| crystal | system | method | remark | reaction energy ΔE_r with non-interacting reactants and non-interacting products [eV] |
|---|---|---|---|---|
| near-interface Ga dangling bond with three As back-bonds at Al2O3/In0.5Ga0.5As(110) | 1.2 Å into the In0.5Ga0.5As from interface 1, the upper (110) face of In0.5Ga0.5As against Al2O3, total charge 0, reaction: Ga• + H2 → Ga-H + H | HISS | one path at one site in one model; not checked against measurements | 1.47 |